Simulation summary

When YRb$_2$KI$_6$ (R$\bar{3}$, No. 148) is calculated with LAK, the reciprocal of the direction-averaged inverse hole effective mass is 0.919 m_0 and the mixing energy relative to Rb$_3$YI$_6$ and K$_3$YI$_6$ in the R$\bar{3}$ structure is -6.464 meV/atom.
When Cs5F4I (C2/m) is calculated with AM05 (remark: doubtful), the reciprocal of the direction-averaged inverse hole effective mass is 1.341 m_0.
We ran LDA on Li$_4$HF$_3$ (Pm$\bar{3}$m, No. 221) and found that its reciprocal of the direction-averaged inverse hole effective mass is 1.899 m_0, its shear modulus (VRH average) is 61.80 GPa, its Young's modulus (Voigt–Reuss–Hill average) is 146.3 GPa, its elastic stiffness c11 is 151.3 GPa and its elastic stiffness c12 is 39.98 GPa.
We ran rVV10 on Bi$_2$ScAsSe$_4$Te$_2$ (Cm, No. 8) (remark: doubtful) and found that its reciprocal of the direction-averaged inverse hole effective mass is 0.404 m_0.
When MnSiO$_3$ (Pmma, No. 51) is calculated with TASK (remark: not the ground state; doubtful), the reciprocal of the direction-averaged inverse hole effective mass is 3.150 m_0.
We ran PBEsol on Ca$_6$GeO$_8$ (Fm$\bar{3}$m, No. 225) (remark: doubtful) and found that its reciprocal of the direction-averaged inverse hole effective mass is 1.390 m_0.
We ran optB88-vdW on ZnCdMg$_2$O$_4$ (Pmmm, No. 47) and found that its reciprocal of the direction-averaged inverse hole effective mass is 0.850 m_0.
When ZrNiO$_3$ (R$\bar{3}$, No. 148) is calculated with PBEsol (remark: doubtful: two programs disagree under PBEsol), the reciprocal of the direction-averaged inverse hole effective mass is 5.723 m_0.
We ran PBEsol+D3 on Zn$_4$CdMg$_3$Te$_8$ (P3m1, No. 156) and found that its reciprocal of the direction-averaged inverse hole effective mass is 0.346 m_0.
When Li2InAsS4 (I-42m) is calculated with LDA, the reciprocal of the direction-averaged inverse hole effective mass is 0.280 m_0.
We ran AM05 on HfSnGe2O8 (C2/m) and found that its reciprocal of the direction-averaged inverse hole effective mass is 1.515 m_0.
We ran BLYP on SnPb$_2$MgSe$_4$ (P2/m, No. 10) and found that its reciprocal of the direction-averaged inverse hole effective mass is 0.106 m_0.
We ran PBEsol on PbBaSe$_2$ (P4/mmm, No. 123) (remark: doubtful) and found that its reciprocal of the direction-averaged inverse hole effective mass is 0.175 m_0.
When CdZnMgSe$_2$Te (Cm, No. 8) is calculated with optB88-vdW+U, the reciprocal of the direction-averaged inverse hole effective mass is 0.340 m_0.
We ran r2SCAN on HgCd$_2$SeTe$_2$ (Cm, No. 8) and found that its reciprocal of the direction-averaged inverse hole effective mass is 0.126 m_0.
We ran TASK on TaK$_3$SeTe$_3$ (R3m, No. 160) and found that its reciprocal of the direction-averaged inverse hole effective mass is 0.819 m_0.